formula  system  theory  remark  result
OH/NH-terminated β-Si$_{3}$N$_{4}$(0001) (6.0 OH/nm², 6.0 NH/nm²)  etch step (*N)2(*NH)Si(OH) + H2O(g) + H2O(g) → (*N)2Si(OH)2···*NH2 + H2O(g) (H2O adding across the Si-N back bond (to *NH), with a second H2O as the proton's relay), 1.50 nm² surface cell  HSE06-D3(BJ)//r2SCAN+rVV10 with a ωB97M-V cluster correction  not checked against measurements; the surface is metastable, as it has a lower form  coadsorption energy E$_{coads}$ of both reactant molecules (negative = bound) -1.17 eV; reaction energy from separated reactants to separated products 1.09 eV; reaction energy from separated reactants to adsorbed products 0.54 eV; desorption energy E$_{des}$ of the volatile product 0.55 eV
(101) face of α-cristobalite SiO$_{2}$ carrying 4.9 NH$_{2}$ per nm²  etch step (*O)2SiF2 + HF(g) + H2O(g) → (*O)SiF3 + *OH + H2O(g) (HF breaking the Si-O back bond, with H2O as the proton's relay; once the site has reacted with 1 HF), 1.63 nm² surface cell  HSE06-D3(BJ)//r2SCAN+rVV10  not checked against measurements; the surface is metastable, as it has a lower form  coadsorption energy E$_{coads}$ of both reactant molecules (negative = bound) -1.26 eV; reaction energy from separated reactants to separated products -0.14 eV; rxn energy (sep. reactants → sep. products, best site found) -0.40 eV; reaction energy from separated reactants to adsorbed products -0.76 eV
slab of Si(110) whose top-layer atoms are each capped with one H  etch step (*Si)(*SiH)2SiH + H2O(g) + H2O(g) → (*SiH)2SiH(OH) + *SiH + H2O(g) (H2O breaking the Si-Si back bond, with a second H2O as the proton's relay), 1.25 nm² surface cell  HSE06-D3(BJ)//r2SCAN+rVV10 with a CCSD(T) cluster correction  not checked against measurements  coadsorption energy E$_{coads}$ of both reactant molecules (negative = bound) -0.46 eV; reaction energy from separated reactants to separated products -0.13 eV; reaction energy from separated reactants to adsorbed products -0.45 eV; desorption energy E$_{des}$ of the volatile product 0.32 eV
(2×1)-reconstructed Ge(100) surface with each dimer atom capped by a single H  etch step (*Ge)Ge(OH)3 + H2O(g) + NH3(g) → *GeH + Ge(OH)4(g) + NH3(g) (H2O breaking the last Ge-Ge back bond, with NH3 as the proton's relay; once the site has reacted with 2 H2O), 1.28 nm² surface cell  RPBE//r2SCAN+rVV10  not checked against measurements  coadsorption energy E$_{coads}$ of both reactant molecules (negative = bound) -0.47 eV